Calculations on As2 Ge1 S2 Te2 (Imm2, orthorhombic) with PET-OMat-S (machine-learned potential) yield a volume per atom of 27 Å³/atom.